AsPSe3 in P3 | r2SCAN+rVV10 | formation energy 0.0 eV/atom
Cu3BeScTe4 in P-43m | r2SCAN meta-GGA | formation energy -0.4 eV/atom
CaScNb2N4 in P-3m1 | r2SCAN meta-GGA | formation energy -1.6 eV/atom
LiGaTeCl2 in Pmn2_1 | r2SCAN meta-GGA | formation energy -1.3 eV/atom
Sc3AlB in Pm-3m | HSE06 hybrid DFT | formation energy -0.3 eV/atom
Zr4CuGe in I422 | r2SCAN meta-GGA | formation energy -0.4 eV/atom
CaSnS2 in P4/nmm | vdW-DF3-opt2 | formation energy -1.4 eV/atom
LiPdBe2 in F-43m | r2SCAN meta-GGA | formation energy -0.2 eV/atom
MgV3N4 in R-3m | r2SCAN meta-GGA | formation energy -1.2 eV/atom
Th3Si3PH2 in P-62m | r2SCAN meta-GGA | formation energy -0.7 eV/atom
TcRuAl2 in P4/mmm | DFT (PBEsol) | formation energy -0.6 eV/atom
Rb2CaAu2H2 in I4/mmm | r2SCAN meta-GGA | formation energy -0.4 eV/atom